| Crystal | Space group | System | Functional | Remark | Computed band gap E<sub>g</sub> [eV] | observed |
|---|---|---|---|---|---|---|
| Ga4TeSeS2 | Pm | - | HISS | - | 2.2 | - |
| BeZn<sub>2</sub>SeTe<sub>2</sub> (11-20) surface | P3m1, no. 156 | slab thickness = 10.2 Å | HISS | - | 3.0 | - |
| Heusler GdPd<sub>2</sub>In (110) surface | - | slab thickness = 7.1 Å | HISS | - | 0.0 | - |
| La2NiAgZn | P21/m | (010) surface, 9.0 Å film | HISS+SOC | - | 0.0 | - |
| Au<sub>9</sub>Cu<sub>2</sub>Ag | Cmmm, no. 65 | - | PBEsol | - | 0.0 | - |
| HfTi<sub>6</sub>Sn<sub>4</sub> | R-3m, no. 166 | - | HISS | - | 0.0 | - |
| Ba<sub>3</sub>Pb<sub>5</sub> (110) surface | Cmcm, no. 63 | slab thickness = 14.0 Å | r²SCAN | - | 0.0 | - |
| NbCo2 | P63/mmc | (10-10) surface, 12.2 Å film | PBEsol | - | 0.0 | bulk NbCo2 (MgCu2 type, Fd-3m): band gap = 0 eV (a metal, no gap) |
| L12 FePd<sub>3</sub> (311) surface | Pm-3m, no. 221 | slab thickness = 3.5 Å | HSE06 | - | 0.0 | bulk FePd3 (Pm-3m): band gap = 0 eV (a metal, no gap) |
| CrSn<sub>2</sub> | Fddd, no. 70 | - | HSE06 | not the ground state | 0.0 | - |
| UNCl (100) surface | P4/nmm, no. 129 | slab thickness = 3.8 Å | HISS | doubtful | 3.6 | - |
| Ta<sub>3</sub>B<sub>4</sub> | Immm, no. 71 | - | PBEsol | - | 0.0 | - |
| Ba<sub>2</sub>LaRuS<sub>6</sub> | Fm-3m, no. 225 | - | PBEsol | not the ground state | 0.0 | - |
| In<sub>4</sub>Al<sub>2</sub>P<sub>2</sub>Sb<sub>3</sub>As | Pm, no. 6 | - | HSE06 | - | 0.7 | - |
| MgZn3Cd2S4Se2 | P1 | - | HSE06 | - | 2.7 | - |
| HfPdZn2 | F-43m | (110) surface, 6.7 Å film | PBEsol | - | 0.0 | - |
| K<sub>3</sub>CrH<sub>6</sub> (110) surface | Fm-3m, no. 225 | slab thickness = 11.9 Å | HSE12s | - | 3.9 | - |
| Rh<sub>3</sub>Ni<sub>4</sub> | - | (001) slab, parent-cubic {100} orientation, thickness of about 12 Å, with replacement of the outermost rhodium by cobalt | r²SCAN | - | 0.0 | - |
| Y<sub>3</sub>MnAl<sub>3</sub>Ge<sub>2</sub> (10-10) surface | P-62m, no. 189 | slab thickness = 6.0 Å | optB88-vdW | not the ground state | 0.0 | - |
| TaNbSi | Fmmm, no. 69 | - | vdW-DF2 | - | 0.0 | - |
| Pb<sub>2</sub>CdSnTe<sub>4</sub> (110) surface | P4mm, no. 99 | slab thickness = 15.8 Å | HSE06 | doubtful | 0.5 | - |
| ZrPd<sub>4</sub>Zn<sub>5</sub> (110) surface | P4/mmm, no. 123 | slab thickness = 6.5 Å | HSE12s | - | 0.0 | - |
| Pt<sub>3</sub>Cu<sub>2</sub> | C2/m, no. 12 | - | r²SCAN | - | 0.0 | - |
| Zr<sub>5</sub>TaZn<sub>4</sub> | P4/mmm, no. 123 | - | PBEsol | - | 0.0 | - |
| SrCaAg<sub>3</sub> (010) surface | Cmcm, no. 63 | slab thickness = 13.9 Å | HSE06 | - | 0.0 | - |
| HgZn<sub>2</sub>SSe<sub>2</sub> (010) surface | Imm2, no. 44 | slab thickness = 4.0 Å | HISS | - | 2.8 | - |
| CaYSeS | R3m | (11-20) surface, 4.0 Å film | r²SCAN+rVV10 | - | 0.0 | - |
| Hg2Zn3SeTe4 | R3m | (11-20) surface, 4.4 Å film | HISS | - | 2.8 | - |
| La3Rh2In3 | C2/m | (010) surface, 9.6 Å film | PBEsol | - | 0.0 | - |
| CoAsTe | P213 | - | GW (G₀W₀@r²SCAN) | - | 0.9 | - |
| BiAsSe<sub>3</sub> | R3m, no. 160 | free-standing 2D crystal, 2-layer | rVV10 | - | 0.4 | - |
| In<sub>2</sub>PAs (100) surface | Pmn2<sub>1</sub>, no. 31 | slab thickness = 10.6 Å | HSE06 | - | 1.5 | - |